{"formula": "non-polar orthorhombic (Pbcn) HfO2 with Y on 6.25% of the cation sites and compensating vacancies on 1.56% of the O sites, with the dopants filling adjacent cation planes in turn, normal to the polar phase's c axis", "case": "stress-free, Hf30Y2O63 cell", "xc": "r²SCAN+rVV10", "effective coordination number of Y": 5.0, "mean bond length of Y [Å]": 2.208, "effective coordination number of Hf": 5.8, "mean bond length of Hf [Å]": 2.081, "effective coordination number of O": 2.9, "mean bond length of O [Å]": 2.086}